Calculated properties

r2SCAN run on amorphous form of InGaZnO4, O atom (bonded to 2 Ga and 1 Zn; 3.77 Å from the defect) at interstitial H (charge +1; as a hydroxyl; nearest metals In at 2.6 Å, In at 2.7 Å, Ga at 3.0 Å, Ga at 3.0 Å and Zn at 3.4 Å) (remark: not checked against measurements; a learned potential made the glass; without the cell's charged background, about 0.2 eV higher per unit of positive charge; with the core hole its sign may differ) finished: O 1s BE shift (initial state only) vs. mean O BE of the defect-free film = 0.20 eV, initial-state O 1s core-level shift (CLS) from the same atom's binding energy in the pristine structure = -0.10 eV
rev-vdW-DF2 run on adsorbed HF on bare Ru(10-10), molecular adsorption, coverage 1.09 nm⁻² (remark: the same calculation in r2SCAN+rVV10 missed its lab check) finished: adsorption energy (negative if bound) = -0.35 eV
r²SCAN+rVV10 run on α-cristobalite SiO2(101) slab bearing 4.9 single silanols (≡Si-OH) per square nanometer of surface, band of the rock of CH3 bonded to Si (the lower in wavenumber of 2 such; one mode per cell) at the reacting site after the step O-H* + SiMe2(NMe2)2 → O-SiMe2(NMe2)* + HNMe2, A_cell = 1.6 nm² (remark: not checked against measurements; the product may have lower forms) finished: surface-normal component of the infrared intensity per cell = 1.2 km/mol
r²SCAN+rVV10 run on freestanding (110)-oriented monoclinic HfO2 (P21/c) thin film with a thickness of 8 cation layers, double-sided NH3 adsorption, 1 per side per 38 Å² cell (remark: the same calculation in HSE06 missed its lab check; sensitive to the arrangement of H; the k-mesh can miss a band edge) finished: depth of the bulk valence band maximum below the average of the two surface vacuum levels = 4.86 eV
rev-vdW-DF2 run on a-Al2O3 terminated by OH at an areal density of 7.2 nm⁻², band of the O-H stretch of OH bonded to two Al (the 3rd highest in wavenumber of 3 such; one mode per cell), A_cell = 1.1 nm² (remark: not checked against measurements; one small patch, and a learned potential made the glass) finished: surface-normal component of the infrared intensity per cell = 75 km/mol
harmonic transition-state theory on RPBE//rev-vdW-DF2 run on reaction Ti(CH3CH(CH3)O)2(NH)* + H* → Ti(CH3CH(CH3)O)(NH)* + CH3CH(CH3)OH* on N/Ti-terminated TiN(100) (remark: the saddle is only one stage's, and another may be higher; a lower minimum than the products' lies just after the saddle; DFT didn't follow the whole path) finished: base-10 logarithm of the per-site reverse rate constant in s⁻¹ at 300 °C and unit coverages = 9.5
LDA run on Sc-doped wurtzite AlN with Sc on 25% of cation sites, (0001) layer biaxially strained by +3%, one Al36Sc12N48 quasirandom cell, no configurational averaging (remark: the same calculation in r2SCAN+rVV10 missed its lab check) finished: electromechanical coupling factor kt² = 40.0 %
HSE06 run on diamond cubic Si (space group Fd-3m), vacancy of Si next to interstitial Li, charge +1, spin 1, about Cs symmetry, nucleus: Si with 3 Si at 2.31 to 2.35 Å and 1 Li at 2.46 Å, with the most spin, mean of 2 alike finished: spin density integrated over the atom's Voronoi cell = 0.380 electrons, s-projected spin magnetization within the atom's PAW sphere = 0.013 electrons, spin-up minus spin-down p occupation in the atom's PAW sphere = 0.155 electrons, d-projected spin magnetization within the atom's PAW sphere = 0.002 electrons
ωB97M-V/C-PCM//B3LYP-D4 with no outer waters and a literature proton hydration energy run on aqueous half-reaction [Co(C6H5O7)(H2O)3] + e⁻ ⇌ [Co(C6H5O7)(H2O)3]⁻, ligand, in any protonation state: citrate (remark: the same calculation in ωB97M-V/SMD missed its lab check) finished: E°_red (vs. SHE) = 1.39 V
harmonic transition-state theory on optB88-vdW//rev-vdW-DF2 run on CH3CH2CH3(ads) → CH3CH2CH2(ads) + H(ads) on the Mo(110) surface (remark: the same calculation in rev-vdW-DF2 missed its lab check on barriers) finished: log10(k_f/s⁻¹) at 200 °C = 4.3, log10(k_f/s⁻¹) at 300 °C = 5.6, log10(k_f/s⁻¹) at 400 °C = 6.5, base-10 logarithm of the per-site reverse rate constant in s⁻¹ at 300 °C and unit coverages = 0.8, log10 γ at 300 °C, γ = reaction probability per gas-surface collision = -5.9
r²SCAN+rVV10 run on amorphous Si3N4 with surface densities of 4.3 NH2 and 4.3 NH per nm², reaction N-H* + Hf(MeCp)2Me(OMe) → N-Hf(MeCp)2Me* + MeOH (Hf(MeCp)2Me(OMe) = methoxo(methyl)bis(methylcyclopentadienyl)hafnium) at a full inhibitor layer of acetic acid (bound by AcOH + NH2* → C2H3O2* + NH3; 4.3 per nm²), less one molecule per cell,, slab cell with a surface area of 1.16 nm² (remark: a spectator ligand has slipped on or left its metal; one patch of a glass that a learned potential made; the slab has a lower form) finished: Bader atomic charge of the N atom taking part in the reaction, at the transition state = -2.18 e, Bader atomic charge of the H atom taking part in the reaction, at the transition state = 0.60 e, Bader atomic charge of the Hf atom taking part in the reaction, at the transition state = 2.33 e, Bader atomic charge of the O atom taking part in the reaction, at the transition state = -1.25 e
r²SCAN+rVV10 on rescaled rev-vdW-DF2 geometries run on substitutional Ni atom in the top layer of Rh(110) (remark: the same calculation in rev-vdW-DF2 missed its lab check on pure metals) finished: energy of substituting an atom from ferromagnetic solid nickel for rhodium, with the removed atom going to solid rhodium = -0.02 eV, energy of segregation from the corresponding site 5.2 Å deep to this site (negative if favorable) = -0.22 eV
LAK on r²SCAN geometries run on amorphous indium gallium zinc oxide with an atomic ratio of In:Ga:Zn = 5:1:3, O atom (bonded to 4 In; 2.71 Å from the defect) at an O vacancy (charge 0; the missing O was bonded to 4 In; nearest metals In at 1.8 Å, In at 2.2 Å, In at 2.3 Å, In at 2.5 Å and In at 3.7 Å) (remark: such values missed their lab check; a learned potential made the glass) finished: ¹⁷O quadrupole coupling constant (C_Q) = 2.70 MHz
r²SCAN with HSE06 band edges run on alpha-AlF3 (space group R-3c), interstitial C, in the growth that favours it most, with chemical potentials relative to the elements of 0 eV for C (remark: a lower state may be missing; not checked against measurements) finished: E_form at the VBM (q = +1) = 2.52 eV, E_form at the VBM (q = 0) = 6.96 eV, E_form at the VBM (q = -1) = 14.26 eV, E_form at the VBM (q = -2) = 24.42 eV, defect formation energy at mid-gap = 6.96 eV
optB88-vdW//rev-vdW-DF2 run on an adlayer of CHC on Ni-terminated δ-Ni2Si(100) (axes b < a < c), 1.05 nm² cell (remark: not checked against measurements; the surface itself rearranges) finished: average formation energy per adsorbate with respect to CH4 and H2 gases, 8.6 adsorbates/nm² = 3.65 eV
binary-encounter-Bethe (BEB) theory on Hartree-Fock orbitals with an ωB97M-V threshold run on gaseous Al(iBu)3, name: triisobutylaluminium (TIBA) (remark: not checked against measurements) finished: σ_max (total electron-impact ionization) = 35.5 Å², electron energy at which the ionization cross section peaks = 72 eV